DFT results

rhombohedral lanthanum hafnium nitride (LaHfN2) (space group R-3m) / r²SCAN / bulk modulus B: 185 GPa
hexagonal lanthanum manganese silicide (La3MnSi5) (space group P-62c) / r²SCAN / bulk modulus B: 86 GPa
hexagonal barium palladium silicide (BaPdSi) (space group P-6m2) / r2SCAN+rVV10 / bulk modulus B: 66 GPa
GeSeS (space group I41/acd) / r2SCAN+rVV10 / bulk modulus B: 18 GPa
rhombohedral Hf8CN4 (space group R-3m) / r²SCAN / bulk modulus B: 205 GPa
orthorhombic scandium nickel phosphide (ScNiP) (space group Pnma) / r²SCAN / bulk modulus B: 158 GPa
tetragonal yttrium zirconium antimonide (YZrSb) (space group I4/mmm) / r²SCAN / bulk modulus B: 80 GPa
tetragonal FeZn2 intermetallic (space group P4/mmm) / r²SCAN / bulk modulus B: 93 GPa
orthorhombic Ca3Pd15Ag2 intermetallic (space group Cmmm) / r²SCAN / bulk modulus B: 127 GPa
Li2MgSiSe4 (space group I-4) / r²SCAN / bulk modulus B: 37 GPa
orthorhombic cesium calcium germanide (CsCa3Ge4) (space group Pmmn) / r²SCAN / bulk modulus B: 26 GPa
tetragonal molybdenum ruthenium osmium silicide (Mo4RuOsSi2) (space group P4mm) / GGA-PBEsol / bulk modulus B: 262 GPa
orthorhombic Sc6Hf2Zr intermetallic (space group Amm2) / GGA-PBEsol / bulk modulus B: 72 GPa
monoclinic Lu3Y3NiCuGe4 (space group P2/c) / r²SCAN / bulk modulus B: 85 GPa
rhombohedral calcium samarium hafnium nitride (CaSmHf3N5) (space group R3m) / r²SCAN / bulk modulus B: 209 GPa
BeSiN2 (space group Pna21) / r²SCAN / bulk modulus B: 229 GPa
KRh2Sb2 (space group I4/mmm) / r2SCAN+rVV10 / bulk modulus B: 44 GPa
Cd2Ti4N3 (space group P-3m1) / r²SCAN / bulk modulus B: 154 GPa
tetragonal cesium magnesium antimonide (CsMgSb) (space group P4/nmm) / r2SCAN+rVV10 / bulk modulus B: 22 GPa
hexagonal Ag5Cd3Al4 intermetallic (space group P-6m2) / GGA-PBEsol / bulk modulus B: 94 GPa
Ta2Si (space group I4/mcm) / r²SCAN / bulk modulus B: 229 GPa
orthorhombic Ti3BO (space group Cmcm) / r²SCAN / bulk modulus B: 196 GPa
monoclinic potassium vanadium oxide (KV5O8) (space group C2/m) / r²SCAN / bulk modulus B: 105 GPa
orthorhombic Rb2NaInBi2 intermetallic (space group Ibam) / r2SCAN+rVV10 / bulk modulus B: 18 GPa